Calculated properties

CuLaPdZn (R3m, No. 160), -3.6% biaxial strain in the (11-20) plane, other dimensions held; DFT-r2SCAN; density of states within about 0.2 eV of the Fermi level 0.530 states/eV per atom; mean Fermi velocity 5.271 10⁵ m/s; mean in-plane stress, positive in tension -7.571 GPa
C4Mo3Zr3 (C2, No. 5); AM05; density of states within about 0.2 eV of the Fermi level 0.531 states/eV per atom
AlCuGa (I4mm, No. 107); DFT-PBEsol; density of states within about 0.2 eV of the Fermi level 0.338 states/eV per atom; mean Fermi velocity 12.04 10⁵ m/s; Drude plasma energy (mean over directions) 10.46 eV; Drude plasma energy (in the basal plane) 10.53 eV; Drude plasma energy (along c) 10.33 eV; resistivity times mean free path, ρλ (mean over directions) 6.137 10⁻¹⁶ Ω m²
Bi2Te3-type In2Te3 (R-3m, No. 166), -1.2% uniaxial strain along [0001]; rVV10; density of states within about 0.2 eV of the Fermi level 0.320 states/eV per atom; energy relative to the unstrained cell 0.465 meV/atom; uniaxial stress, positive in tension -0.408 GPa
ordered Ta0.5Nb0.5Pt (C2/m, No. 12), +2.4% biaxial strain in the (001) plane; BEEF-vdW; density of states within about 0.2 eV of the Fermi level 0.930 states/eV per atom; energy relative to the unstrained cell 23.36 meV/atom; mean in-plane stress, positive in tension 8.998 GPa
BRu (P-6m2, No. 187), +2% biaxial strain in the (10-10) plane; AM05; density of states within about 0.2 eV of the Fermi level 0.273 states/eV per atom; mean Fermi velocity 6.618 10⁵ m/s; energy relative to the unstrained cell 16.74 meV/atom; mean in-plane stress, positive in tension 13.42 GPa
IrNiPdTa (I-4m2, No. 119); DFT-PBEsol; density of states within about 0.2 eV of the Fermi level 0.689 states/eV per atom; mean Fermi velocity 3.230 10⁵ m/s; shear modulus (Hill average) 115.1 GPa; Young's modulus (Hill average) 302.8 GPa; elastic constant C11 360.0 GPa; elastic constant C12 223.3 GPa
NSeTiZr (R3m, No. 160); AM05; density of states within about 0.2 eV of the Fermi level 0.563 states/eV per atom; mean Fermi velocity 4.097 10⁵ m/s
TaCoGe (P4/nmm), on the lattice of ZrCoGe; AM05; density of states within about 0.2 eV of the Fermi level 0.533 states/eV per atom
MnFeNiGa (F-43m); DFT-HSE06; density of states within about 0.2 eV of the Fermi level 0.859 states/eV per atom; spin polarisation near the Fermi level -70.45 %; largest spin moment on one atom 4.018 μB
Cu3Hg2S5 (R3m, No. 160); DFT-HSE06; density of states within about 0.2 eV of the Fermi level 0.519 states/eV per atom
Cu3Au-type Ir3V, at 6 GPa; DFT-PBEsol; density of states within about 0.2 eV of the Fermi level 0.543 states/eV per atom; mean Fermi velocity 4.811 10⁵ m/s